| Crystal | Case | Method | Remark | Energy barrier measured from the isolated adsorbed reactants [eV] |
|---|---|---|---|---|
| the reaction Rh(acac)(cod)* + O* → Rh(acac)* + cyclo[CH(O)CH2CH2CHCHCH2CH2CH]* on Rh(211) precovered with 7.9 O per nm² | 1.78 nm² cell, acac: acetylacetonate, cod: 1,5-cyclooctadiene | r²SCAN+rVV10//rev-vdW-DF2 | the same calculation in rev-vdW-DF2 missed its lab check on clean surfaces' barriers; the surface itself rearranges; the layer rearranges into a higher form than its reference, and a lower one may exist; the barrier may be too high, as the path starts above the reactants' lowest state; the barrier may be too low, as DFT didn't follow the whole path; a lower path may have been missed; DFT didn't follow the whole path; the slab's lower magnetic state isn't used | 3.12 |
| Ir(hfac)(ads) + H(ads) → Ir(ads) + Hhfac(ads) on Ir(100) | Hhfac: hexafluoroacetylacetone (enol), hfac: hexafluoroacetylacetonate | optB88-vdW//rev-vdW-DF2 | the same calculation in rev-vdW-DF2 missed its lab check; only an estimate, as no saddle converged | 1.13 |
| N2H4(a) + I(a) → NH2NH(a) + HI(a) step on a β-Mo2N(001) slab with both Mo and N in the terminating layer | - | r²SCAN+rVV10//rev-vdW-DF2 | the same calculation in rev-vdW-DF2 missed its lab check | 2.17 |
| the reaction Ru(dmbd)(CO)3* + O* → Ru(CO)3* + CH3C(CH2)C(CH3)CH2O* on Ru(10-15) | dmbd: 2,3-dimethylbutadiene | r²SCAN+rVV10//rev-vdW-DF2 | the same calculation in rev-vdW-DF2 missed its lab check; the barrier may be far too high, as the path may not begin at the reactant's lowest pose | 2.05 |